PbCdSc4 (space group No. 187), (11-20) facet, 5.0 Å film by PBE (remark: doubtful: it includes the strain energy of another functional's geometry) -> γ_surf 1.11 J/m2